{"compound": "Hf4C3N", "space_group": "Pm-3m", "method": "r2SCAN", "electron-phonon interaction constant lambda": 0.335, "electron MFP at 300 K [nm]": 12.59}
{"compound": "monoclinic phosphorus", "space_group": "P2/m", "system": "+0.5% uniaxial deformation along [010]", "method": "r²SCAN+D3(BJ)", "unit-cell parameter a [Å]": 4.469, "b-axis length [Å]": 3.304, "unit-cell edge length c [Å]": 5.565, "density [g cm⁻³]": 2.580, "mean nearest-neighbour distance [Å]": 2.212, "shortest center-to-vertex distance in the P coordination polyhedron [Å]": 2.212, "expt.": "unstrained P (P4 molecular solid): density = 1.82 g/cm³ (298 K)"}
{"compound": "tetragonal SrZn2AgGa", "space_group": "I4mm", "system": "with the lattice vectors of SrZn2InGa", "method": "r2SCAN", "mean nearest-neighbour distance [Å]": 2.773, "average distance from the Ag site to its 5 nearest neighbors [Å]": 2.713}
{"compound": "trigonal Al3P2As", "space_group": "P3m1", "method": "PBEsol on HSE06 bands + SOC", "mean mobility of electrons over crystal directions at 300 K [cm² V⁻¹ s⁻¹]": 523.7, "basal-plane electron mobility at 300 K [cm² V⁻¹ s⁻¹]": 527.3, "electron mobility parallel to c at 300 K [cm² V⁻¹ s⁻¹]": 516.3, "average in-plane electron mobility at 300 K (strain plane) [cm² V⁻¹ s⁻¹]": 527.3, "electron mobility perpendicular to the strained plane at 300 K [cm² V⁻¹ s⁻¹]": 516.3, "p-type carrier mobility at 300 K (orientational average) [cm² V⁻¹ s⁻¹]": 156.5}
{"compound": "tetragonal LiLa2AuO2Se2", "space_group": "P-4m2", "system": "biaxial ε∥ = +0.8%, (001) plane", "method": "r²SCAN+D3(BJ)-ATM", "volume [Å³ per atom]": 19.2}
{"compound": "rhombohedral KLuO2", "space_group": "R3m", "method": "mBJ", "electron effective mass [m_e]": 0.83}
{"compound": "orthorhombic CsInBr3", "space_group": "Imm2", "system": "biaxial ε∥ = -1.5%, (001) plane", "method": "SevenNet-0 (machine-learned potential)", "E_strain [meV atom⁻¹]": 0.946, "average in-plane stress (σxx + σyy)/2 (tensile > 0) [GPa]": -0.229}
{"compound": "tetragonal potassium uranate", "space_group": "I4/mmm", "method": "MACE-MPA-0 (machine-learned potential)", "ΔHf [eV/atom]": -2.82, "expt.": "formation enthalpy = -451.39 kcal/mol (298 K, solution-reaction calorimetry)"}
{"compound": "cubic Ca3Zn", "space_group": "Pm-3m", "system": "with the lattice vectors of Ca3Mg", "method": "HISS", "calculated electronic band gap [eV]": 0.00}
{"compound": "orthorhombic MgCd2Te3", "space_group": "Cmc21", "system": "-2.25% uniaxial deformation along [001]", "method": "PBEsol", "volume [Å³ per atom]": 33.6}
{"compound": "tetragonal TaNb2Pd3", "space_group": "P4/mmm", "method": "vdW-DF-cx", "near-Fermi-level density of states (DOS, window half-width ≈ 0.2 eV) [states/eV per atom]": 0.813}
{"compound": "monoclinic TiSnS2Se2", "space_group": "Pm", "system": "at a pressure of 4 GPa", "method": "rVV10", "volume [Å³ per atom]": 21.6}
{"compound": "HfNbTi2N2", "space_group": "Pm", "method": "WC", "near-Fermi-level density of states (DOS, window half-width ≈ 0.2 eV) [states/eV per atom]": 0.473}
{"compound": "scheelite lutetium niobate", "space_group": "I41/a", "system": "biaxial ε∥ = +0.5%, (001) plane", "method": "r2SCAN", "out-of-plane strain normal to (001) [%]": -0.321}
{"compound": "half-Heusler HfPtGe", "method": "SCAN", "mh* (harmonic average over directions) [m_e]": 0.323}
{"compound": "tetragonal ordered LiIn0.5Ga0.5S2", "space_group": "I-4", "method": "HSE06", "ΔHf [eV/atom]": -1.12}